[r2SCAN meta-GGA] NpCuPO [P4/nmm]: density of states at the Fermi energy = 0.066 per eV per atom